Computed values

When HfSn(BO3)2 (No. 148) is calculated with HSE, the formation energy is -2.5 eV per atom.
We ran r2SCANh on Bi2ZnO4 (P4/ncc) and found that its formation energy is -1.3 eV per atom.
We ran r²SCAN on PbZr2SnSe6 (No. 148) and found that its formation energy is -1.1 eV per atom.
We ran r²SCAN on CsBa5Ru2H12OF (P4/m) and found that its formation energy is -1.0 eV per atom.
We ran r²SCAN on RbRe2O6 (No. 227) and found that its formation energy is -1.8 eV per atom.
We ran r²SCAN on Ag2InGaTe2Se2 (No. 7) and found that its formation energy is -0.4 eV per atom.
We ran r²SCAN on ordered Mg0.25Zn0.75O (No. 160) and found that its formation energy is -1.9 eV per atom.
When NaSi2N3 (No. 36) is calculated with r2SCAN+rVV10, the formation energy is -1.3 eV per atom.
When hexagonal zirconium monoxide is calculated with r²SCAN, the formation energy is -2.9 eV per atom.
When Pt2Au4Ge (No. 139) is calculated with r²SCAN, the formation energy is -0.1 eV per atom.
We ran HSE on Pt2HfO6 (No. 12) and found that its formation energy is -1.5 eV per atom.
When V2NH (No. 164) is calculated with GGA-PBEsol, the formation energy is -0.8 eV per atom.